Compound	Symmetry	Functional	Result
monoclinic cerium magnesium technetium nitride CeMgTcN3	P21/m	r²SCAN	mean Bader basin volume (Ce) 15.6 Å³; mean Bader basin volume (Mg) 5.0 Å³; mean Bader basin volume (Tc) 12.8 Å³; mean Bader basin volume (N) 13.1 Å³
RbPbZnBr5	C2/c	r2SCAN+rVV10	mean Bader basin volume (Rb) 30.1 Å³; mean Bader basin volume (Pb) 25.6 Å³; mean Bader basin volume (Zn) 13.9 Å³; mean Bader basin volume (Br) 42.0 Å³
orthorhombic lanthanum platinum boride La2Pt8B	Amm2	r²SCAN	mean Bader basin volume (La) 19.2 Å³; mean Bader basin volume (Pt) 19.0 Å³; mean Bader basin volume (B) 7.0 Å³
rhombohedral Sr-La-Rh compound SrLa2Rh9	R-3m	r²SCAN	mean Bader basin volume (Sr) 16.4 Å³; mean Bader basin volume (La) 19.9 Å³; mean Bader basin volume (Rh) 17.9 Å³
SrAgGe2	Pnma	r²SCAN	mean Bader basin volume (Sr) 19.6 Å³; mean Bader basin volume (Ag) 22.8 Å³; mean Bader basin volume (Ge) 25.0 Å³
monoclinic yttrium nickel fluoride YNiF5	C2/c	r2SCAN+U	mean Bader basin volume (Y) 12.2 Å³; mean Bader basin volume (Ni) 8.9 Å³; mean Bader basin volume (F) 15.6 Å³
rhombohedral Ba-Sr-Au compound Ba8SrAu6	R-3	r2SCAN+rVV10	mean Bader basin volume (Ba) 43.0 Å³; mean Bader basin volume (Sr) 21.5 Å³; mean Bader basin volume (Au) 45.4 Å³
rhombohedral Sr6HoSc(BO3)6	R-3	r²SCAN	mean Bader basin volume (Sr) 16.4 Å³; mean Bader basin volume (Ho) 13.0 Å³; mean Bader basin volume (Sc) 8.1 Å³; mean Bader basin volume (B) 1.5 Å³; mean Bader basin volume (O) 15.1 Å³
TaOIBrCl	C2/m	r2SCAN+rVV10	mean Bader basin volume (Ta) 11.3 Å³; mean Bader basin volume (O) 14.5 Å³; mean Bader basin volume (I) 43.7 Å³; mean Bader basin volume (Br) 33.1 Å³; mean Bader basin volume (Cl) 30.2 Å³
CaIr2Al3	Cmcm	r²SCAN	mean Bader basin volume (Ca) 14.6 Å³; mean Bader basin volume (Ir) 33.5 Å³; mean Bader basin volume (Al) 9.0 Å³
monoclinic bismuth magnesium oxide BiMgO3	P21/c	r²SCAN	mean Bader basin volume (Bi) 15.1 Å³; mean Bader basin volume (Mg) 5.2 Å³; mean Bader basin volume (O) 14.5 Å³
cubic Sc-Mg-Ni-Ir compound ScMgNiIr	F-43m	r²SCAN	mean Bader basin volume (Sc) 9.8 Å³; mean Bader basin volume (Mg) 5.2 Å³; mean Bader basin volume (Ni) 17.7 Å³; mean Bader basin volume (Ir) 28.3 Å³
BaPd4Ag2	I4/mmm	r²SCAN	mean Bader basin volume (Ba) 22.1 Å³; mean Bader basin volume (Pd) 19.0 Å³; mean Bader basin volume (Ag) 17.5 Å³
CsAgBr2	P4/nmm	r2SCAN+rVV10	mean Bader basin volume (Cs) 39.2 Å³; mean Bader basin volume (Ag) 21.2 Å³; mean Bader basin volume (Br) 38.0 Å³
tetragonal Y-Ir-Zn compound Y5Ir2Zn	I4/mcm	r²SCAN	mean Bader basin volume (Y) 18.7 Å³; mean Bader basin volume (Ir) 33.5 Å³; mean Bader basin volume (Zn) 36.8 Å³
rhombohedral copper aluminum chromium sulfide CuAl2Cr3S8	R3m	r²SCAN	mean Bader basin volume (Cu) 13.9 Å³; mean Bader basin volume (Al) 5.0 Å³; mean Bader basin volume (Cr) 9.6 Å³; mean Bader basin volume (S) 24.1 Å³
Zr2Rh4Pt2B	I4/mmm	r²SCAN	mean Bader basin volume (Zr) 12.2 Å³; mean Bader basin volume (Rh) 16.2 Å³; mean Bader basin volume (Pt) 18.6 Å³; mean Bader basin volume (B) 5.4 Å³
triclinic C14H13BrCl2N2O2PtS	P-1	r2SCAN+rVV10	mean Bader basin volume (N) 13.7 Å³; mean Bader basin volume (H) 6.4 Å³; mean Bader basin volume (Pt) 22.1 Å³; mean Bader basin volume (C) 9.9 Å³; mean Bader basin volume (O) 15.8 Å³; mean Bader basin volume (S) 10.2 Å³
orthorhombic Ca-Y-Pd compound CaY2Pd	Cmcm	r²SCAN	mean Bader basin volume (Ca) 17.3 Å³; mean Bader basin volume (Y) 29.5 Å³; mean Bader basin volume (Pd) 40.3 Å³
Cr2RhPt9	P4/mmm	r²SCAN	mean Bader basin volume (Cr) 9.4 Å³; mean Bader basin volume (Rh) 13.5 Å³; mean Bader basin volume (Pt) 16.3 Å³
tetragonal calcium nickel platinum silicide CaNiPtSi2	I-4m2	r²SCAN	mean Bader basin volume (Ca) 12.6 Å³; mean Bader basin volume (Ni) 14.2 Å³; mean Bader basin volume (Pt) 24.0 Å³; mean Bader basin volume (Si) 15.3 Å³
monoclinic thallium cadmium chloride Tl2Cd3Cl8	C2/m	r2SCAN+rVV10	mean Bader basin volume (Tl) 32.8 Å³; mean Bader basin volume (Cd) 15.9 Å³; mean Bader basin volume (Cl) 31.0 Å³
tetragonal Hf-Nb-Zn compound Hf2NbZn	P4/mmm	r²SCAN	mean Bader basin volume (Hf) 17.3 Å³; mean Bader basin volume (Nb) 21.2 Å³; mean Bader basin volume (Zn) 19.4 Å³
K2AuBr2Cl2	Fmmm	r2SCAN+rVV10	mean Bader basin volume (K) 20.8 Å³; mean Bader basin volume (Au) 27.6 Å³; mean Bader basin volume (Br) 39.3 Å³; mean Bader basin volume (Cl) 31.3 Å³
monoclinic BaCrSe2F	P21/m	r²SCAN	mean Bader basin volume (Ba) 26.1 Å³; mean Bader basin volume (Cr) 10.6 Å³; mean Bader basin volume (Se) 32.3 Å³; mean Bader basin volume (F) 13.8 Å³
monoclinic NaAgP2O6	C2/c	r²SCAN	mean Bader basin volume (Na) 8.7 Å³; mean Bader basin volume (Ag) 17.3 Å³; mean Bader basin volume (P) 3.0 Å³; mean Bader basin volume (O) 15.4 Å³
monoclinic lanthanum palladium fluoride LaPdF7	P21/c	r²SCAN	mean Bader basin volume (La) 17.8 Å³; mean Bader basin volume (Pd) 10.3 Å³; mean Bader basin volume (F) 15.0 Å³
orthorhombic scandium molybdenum germanide Sc3Mo2Ge4	Pnma	r²SCAN	mean Bader basin volume (Sc) 11.2 Å³; mean Bader basin volume (Mo) 17.9 Å³; mean Bader basin volume (Ge) 21.5 Å³
monoclinic C8H14O6	P21	r2SCAN+rVV10	mean Bader basin volume (C) 6.4 Å³; mean Bader basin volume (H) 5.3 Å³; mean Bader basin volume (O) 14.7 Å³
Ni3Pt4Ga2	C2/m	r²SCAN	mean Bader basin volume (Ni) 10.5 Å³; mean Bader basin volume (Pt) 17.2 Å³; mean Bader basin volume (Ga) 10.3 Å³
rhombohedral lanthanum zirconium antimonide LaZrSb2	R-3m	r2SCAN+rVV10	mean Bader basin volume (La) 23.8 Å³; mean Bader basin volume (Zr) 16.9 Å³; mean Bader basin volume (Sb) 37.8 Å³
tetragonal La-Ni-Rh-In compound LaNiRhIn2	P4/nmm	r²SCAN	mean Bader basin volume (La) 22.9 Å³; mean Bader basin volume (Ni) 18.6 Å³; mean Bader basin volume (Rh) 21.6 Å³; mean Bader basin volume (In) 21.3 Å³